Simulation summary

Within HSE06 on r²SCAN geometries, an In atom (bonded to 5 O; to 6 O without the defect; 1.96 Å from the defect) at an O vacancy holding one H (charge -1; as H on metal; the missing O was bonded to 3 In; nearest metals In at 1.9 Å, In at 1.9 Å, In at 2.0 Å, Zn at 2.9 Å and Ga at 3.5 Å) in InGaZnO4 (amorphous, quench rate = 3 K/ps) (remark: such values missed their lab check, which had only other elements; a learned potential made the glass; metals trap two of the electrons, and in HSE06 such forms are almost never as stable as charge +1; includes a lasting rearrangement of the glass) is found to have a ¹¹⁵In NMR quadrupolar coupling parameter C_Q of -154 MHz.